Simulation summary

| compound | case | theory | remark | result |
|---|---|---|---|---|
| Si(100)-(2×1), with one H on each dimer atom, carrying the product of Mo(MeCp)(CO)2(NO) → Mo(MeCp)(CO)(NO)* + CO | reaction MoH(MeCp)(CO)(NO)* + H2 → MoH2(CO)(NO)* + MeCpH, 1.18 nm² cell | ωB97M-V//r2SCAN+rVV10 | not checked against measurements; a lower path may exist | transition-state energy relative to the adsorbed state 1.58 eV; TS energy relative to separated reactants 1.50 eV |
| pristine Ru(0001) | reaction C5H7N2* + H2 → IMe + H* at a full inhibitor layer of 1,3-dimethylimidazol-2-ylidene (bound by IMe → C5H7N2* + ½ H2; 3.8 per nm²), 1.57 nm² cell | r2SCAN+rVV10 | this method missed its lab check on layers' densities and losses; a barrierless path may exist; the saddle may be that of another motion | transition-state energy relative to the adsorbed state 0.38 eV; TS energy relative to separated reactants 0.33 eV; maximum barrier from a local minimum on the reaction path 0.57 eV |
| amorphous SiO2 with 4.1 OH per nm² | reaction Co(CO)3(NO) → Co(CO)2(NO)* + CO, 1.45 nm² cell | HSE06-D3(BJ)//r2SCAN+rVV10 | r2SCAN+rVV10 missed its lab check on barriers; its electronic state is in doubt; one patch of a glass that a learned potential made; the slab has a lower form | transition-state energy relative to the adsorbed state 1.38 eV; TS energy relative to separated reactants 0.62 eV |
| amorphous HfO2 with 6.7 F per nm² | reaction Ru(tmm)(CO)3 → Ru(tmm)(CO)2* + CO (Ru(tmm)(CO)3 = tricarbonyl(trimethylenemethane)ruthenium), 1.19 nm² cell | HSE06-D3(BJ)//r2SCAN+rVV10 | r2SCAN+rVV10 missed its lab check on barriers; one patch of a glass that a learned potential made; the slab has a lower form | transition-state energy relative to the adsorbed state 1.92 eV; TS energy relative to separated reactants 0.78 eV |
| amorphous Si3N4 with 4.3 NH2 and 4.3 NH per nm², carrying the product of Ru(PhEt)(Et-chd) → Ru(PhEt)* + Et-chd | reaction Ru(PhEt)* + H2 → RuH(PhEt·H)*, 1.16 nm² cell | HSE06-D3(BJ)//r2SCAN+rVV10 | not checked against measurements; a lower path may exist; a spin crossing wasn't calculated; includes a rearrangement of the surface; its edge-sharing tetrahedra may be unusually reactive; one patch of a glass that a learned potential made; the precursor's own reaction is doubtful; the reference surface relaxed to a lower form; the slab has a lower form; the surface rearranged as it relaxed | transition-state energy relative to the adsorbed state 0.47 eV |
| OH-terminated 4H-SiC(0001) (one OH per surface Si atom) | reaction O-H* + Ru(dmbd)(CO)3 → O-Ru(CO)3(dmbd·H)* (Ru(dmbd)(CO)3 = tricarbonyl(2,3-dimethylbutadiene)ruthenium), 0.98 nm² cell | optB88-vdW//r2SCAN+rVV10 | r2SCAN+rVV10 missed its lab check on barriers; on the hexagonally stacked one of this polytype's two terraces | transition-state energy relative to the adsorbed state 2.05 eV; TS energy relative to separated reactants 1.30 eV |
| bare cubic TaN(100), distorted | reaction HfCpCl3 → C5H4Cl3Hf* + H* (by C-H scission, with the H going to the surface's N; HfCpCl3 = trichloro(cyclopentadienyl)hafnium), 1.54 nm² cell | r2SCAN+rVV10 | this method missed its lab check on barriers; a structure isn't fully relaxed; its electronic state is in doubt; the ideal slab's distortion is peculiar to this cell | transition-state energy relative to the adsorbed state 1.35 eV |
| amorphous MoO3 with 4.1 OH per nm² (a model of molybdenum's native oxide) | reaction Hf(MeCp)2Me2 → Hf(MeCp)2Me* + Me* (Hf(MeCp)2Me2 = dimethylbis(methylcyclopentadienyl)hafnium), 1.46 nm² cell | HSE06-D3(BJ)//r2SCAN+rVV10 | r2SCAN+rVV10 missed its lab check on barriers; from a constrained structure, not a true saddle; one patch of a glass that a learned potential made | transition-state energy relative to the adsorbed state 0.90 eV; TS energy relative to separated reactants -0.04 eV |
| pristine Cu(111) | reaction SiMe2Cl2 → SiC2H6Cl* + Cl* (SiMe2Cl2 = dichlorodimethylsilane), 0.88 nm² cell | optB88-vdW//r2SCAN+rVV10 | r2SCAN+rVV10 missed its lab check on barriers | transition-state energy relative to the adsorbed state 0.95 eV; TS energy relative to separated reactants 0.44 eV |
| bare TiN(100) slab | reaction Cu(dmap)2 → Cu(dmap)* + dmap* (Cu(dmap)2 = bis(1-dimethylamino-2-propoxo)copper) at a full inhibitor layer of aniline (bound by aniline → C6H6N* + ½ H2; 4.5 per nm²), 1.78 nm² cell | optB88-vdW//r2SCAN+rVV10 | not checked against measurements; a surface atom is drawn up, over an unknown barrier; from a constrained structure, not a true saddle; its electronic state is in doubt | transition-state energy relative to the adsorbed state 4.69 eV |
| amorphous Al2O3 with 7.2 F per nm² | reaction Hf(OtBu)4 → Hf(OtBu)3* + OtBu* (Hf(OtBu)4 = tetrakis(tert-butoxo)hafnium), 2.22 nm² cell | optB88-vdW//r2SCAN+rVV10 | r2SCAN+rVV10 missed its lab check on barriers; a higher saddle may lie on the way; an unconfirmed saddle; includes a rearrangement of the surface; one patch of a glass that a learned potential made; the slab has a lower form | transition-state energy relative to the adsorbed state 0.22 eV |
| clean C54-TiSi₂(001) | reaction C4H12NSi* + H2O → C4H13NSi + OH* at a full inhibitor layer of bis(dimethylamino)dimethylsilane (bound by SiMe2(NMe2)2 → SiC4H12N* + C2H6N*; 1.3 per nm²), 1.57 nm² cell | optB88-vdW//r2SCAN+rVV10 | r2SCAN+rVV10 missed its lab check on layers' densities and losses; the slab has a lower form | transition-state energy relative to the adsorbed state 0.54 eV; TS energy relative to separated reactants -0.17 eV; E(adsorbed products) − E(separated reactants) -1.31 eV; energy of the separated products relative to the separated reactants 0.03 eV; by-product desorption energy 1.34 eV |
| pristine W(110) | reaction Ru(tmm)(CO)3 → C7H5O3Ru* + H* (by C-H scission; Ru(tmm)(CO)3 = tricarbonyl(trimethylenemethane)ruthenium) at a full inhibitor layer of acetylacetone (enol) (bound by Hacac → C5H7O2* + ½ H2; 2.7 per nm²), 1.48 nm² cell | optB88-vdW//r2SCAN+rVV10 | not checked against measurements; an unconfirmed saddle; the top may be a constrained point on the way into the layer | transition-state energy relative to the adsorbed state 2.72 eV |
| hydroxylated monoclinic ZrO₂(1̄11) facet bearing 4.5 bridging OH groups per square nanometer | reaction [C4H10O3P]H* + Hf(NMe2)4 → [C4H10O3P]Hf(NMe2)3* + HNMe2 (Hf(NMe2)4 = tetrakis(dimethylamido)hafnium) at a full inhibitor layer of butylphosphonic acid (bound by BuPO3H2 + OH* → PC4H10O3* + H2O; 4.5 per nm²), less one molecule per cell,, 1.33 nm² cell | optB88-vdW//r2SCAN+rVV10 | not checked against measurements; the reference layer relaxed to a lower form; the top may be a constrained point on the way into the layer | transition-state energy relative to the adsorbed state 0.16 eV |
| pristine Pt(111) | reaction C4H10O3P* → C4H9O3P + H* at a full inhibitor layer of butylphosphonic acid (bound by BuPO3H2 → PC4H10O3* + ½ H2; 4.8 per nm²), 1.67 nm² cell | rev-vdW-DF2//r2SCAN+rVV10 | r2SCAN+rVV10 missed its lab check on layers' densities and losses; the reference surface relaxed to a lower form | Ea 0.85 eV; reaction energy ΔE, products in the adsorbed state 0.57 eV |
| H-capped germanium (100)-(2×1) surface, one H on each atom of the dimers | reaction Ge-H* + RuO4 → Ge-(RuO4·H)*, 1.28 nm² cell | optB88-vdW//r2SCAN+rVV10 | r2SCAN+rVV10 missed its lab check on barriers; a lower path may exist; an electron probably moves on adsorption; the path was followed in a higher electronic state | transition-state energy relative to the adsorbed state 0.15 eV |
| a-Si₂N₂O with mixed termination (1.7 NH₂ + 3.4 OH + 3.4 NH per nm²) | reaction N-H* + Ru(PhEt)(Et-chd) → N-Ru(PhEt)(Et-chd·H)* (Ru(PhEt)(Et-chd) = (1-ethyl-1,4-cyclohexadiene)(ethylbenzene)ruthenium), 1.18 nm² cell | HSE06-D3(BJ)//r2SCAN+rVV10 | r2SCAN+rVV10 missed its lab check on barriers; a lower path may exist; its edge-sharing tetrahedra may be unusually reactive; one patch of a glass that a learned potential made; the slab has a lower form | transition-state energy relative to the adsorbed state 1.87 eV; TS energy relative to separated reactants 0.79 eV |
| bare NiAl(110) slab | reaction Hf(NMe2)4 → C8H23HfN4* + H* (by C-H scission; Hf(NMe2)4 = tetrakis(dimethylamido)hafnium) at a full inhibitor layer of butanethiol (bound by BuSH → C4H9S* + ½ H2; 6.5 per nm²), 0.92 nm² cell | optB88-vdW//r2SCAN+rVV10 | not checked against measurements; a surface atom is drawn up, over an unknown barrier; crowded by its periodic images; from a constrained structure, not a true saddle; the inhibitors move aside, over an unknown barrier | transition-state energy relative to the adsorbed state 6.83 eV |
| non-crystalline InGaZnO₄ with 6.9 surface OH groups per square nanometer | reaction Ru(dmbd)(CO)3 → Ru(dmbd)(CO)2* + CO (Ru(dmbd)(CO)3 = tricarbonyl(2,3-dimethylbutadiene)ruthenium), 1.16 nm² cell | r2SCAN+rVV10 | this method missed its lab check on barriers; one patch of a glass that a learned potential made; the slab has a lower form | transition-state energy relative to the adsorbed state 1.48 eV; TS energy relative to separated reactants 0.56 eV |